DFT results

r²SCAN run on KPt₂Bi (space group P6₃/mmc) finished: enthalpy of formation = -0.16 eV/atom
PBE run on Pt₆Al₃Si (space group Pmn2₁), NSP calculation finished: volume per atom = 14.9 Å³ per atom
HSE06 run on SrMg(CO₃)₂ (space group R32) finished: volume per atom = 11.7 Å³ per atom
r²SCAN+U+rVV10 run on WOF4 (space group I4) finished: enthalpy of formation = -2.70 eV/atom [observed: WOF4 (C2/m): formation enthalpy -1414.5 kJ/mol (298 K)]
PBE run on KGaSe₂ (space group I4/mcm) finished: enthalpy of formation = -0.94 eV/atom
PBE run on Ac₂Pt₂Sn (space group P4/mbm) finished: volume per atom = 27.2 Å³ per atom
PBE run on TaNbNi₂B₂ (space group Pmn2₁) finished: volume per atom = 11.1 Å³ per atom
PBE run on K₂CrSe₂ (space group Cmc2₁) finished: volume per atom = 29.7 Å³ per atom
r²SCAN run on Li₂Mg₅Ni₃O₁₀ (space group P1) finished: compression modulus = 161 GPa
r²SCAN run on Rb₂Pt (space group Fm3̄m) finished: mass density = 5.01 g/cm³, cohesion energy = 2.41 eV/atom
r²SCAN+rVV10 run on SnGeTe2 (space group R3m) finished: mass density = 6.27 g/cm³, signed distance to the hull of all other phases (positive above) = 28 meV per atom, cohesion energy = 3.28 eV/atom
r²SCAN+rVV10 run on Sr₂BiH (space group P4/mmm) finished: magnetic moment = 0.00 μ_B/atom
r²SCAN run on ScMgAg (space group P4/nmm), NSP calculation finished: mass density = 4.73 g/cm³, cohesion energy = 3.02 eV/atom, N(E_F) = 0.95 per eV per atom
r²SCAN run on Cs₂CaFe(CN)₆ (space group Fm3̄m) finished: magnetic moment = 0.00 μ_B/atom
r²SCAN+rVV10 run on Be₂ScAlTe₅ (space group P3m1) finished: enthalpy of formation = -0.68 eV/atom
PBE linear response, Monte Carlo run on L21 Co₂MnSb, transition: Curie finished: Curie point from linear-response theory = 1018 K